Crystal, Case, Functional, Remark, Result
an isolated pair of neutral Pt atoms, "lowest electronic state found, relative to the separate atoms", scalar-relativistic ωB97M-V, "not checked against measurements; lacks spin-orbit coupling, which matters here", interaction energy (1.2 Å apart) 127.3 eV; interaction energy (1.3 Å apart) 80.75 eV; interaction energy (1.4 Å apart) 49.95 eV; interaction energy (1.5 Å apart) 30.32 eV; interaction energy (1.6 Å apart) 17.78 eV; interaction energy (1.8 Å apart) 4.564 eV
alpha-cristobalite SiO₂ (101) surface carrying 4.9 × 10¹⁴ single silanols/cm², "gain peak (mostly the O-H stretch of hydrogen-bonded OH bonded to Si; the higher in wavenumber of 2 such) in the infrared difference spectrum (after less before, reacting groups only, field normal to the surface, 20 cm-1 line width) of the step O-SiH2I* + H2O → O-SiH2(OH)* + HI (earlier: SiH2I2 binds at O-H and loses I as HI), A_cell = 1.6 nm²", r²SCAN+rVV10, not checked against measurements; the product may have lower forms, "infrared intensity gained (per cell, as that of one line of the same height) 100 km/mol"